Computed values

[DFT-PBE] rock-salt TiN (Fm-3m), +3% uniaxial strain along [001] (remark: without LO-TO splitting): highest Γ-point phonon frequency = 514 1/cm
[PBEsol+D3] 3C-SiC: electron effective mass m* = 0.29 m0 [experimental value: electron mass = 0.31 m_e (zincblende)]
[DFT-PBEsol] Ta2O5 (Pmm2), +3% shear, axes [100] and [001]: mean nearest-neighbour distance = 1.931 Å, minimum distance from Ta to its nearest neighbors = 1.919 Å, distance from tantalum to the furthest atom in its first coordination sphere = 2.329 Å
[DFT-r2SCAN] In5NAs4 (R3m): volume per atom = 25.8 Å3/atom